First-principles data

With DFT-r2SCAN, we obtain for ordered Ga0.5Al0.5BSb2 (Pmm2) a mean B–neighbor distance (4 nearest neighbors) of 2.365 Å. With DFT-r2SCAN, we obtain for AlB3Sb3As (Pm) a mean B–neighbor distance (4 nearest neighbors) of 2.280 Å. With DFT-r2SCAN, we obtain for AlGaB2Sb3As (Pm) a mean B–neighbor distance (4 nearest neighbors) of 2.335 Å and a mean Ga–neighbor distance (4 nearest neighbors) of 2.518 Å.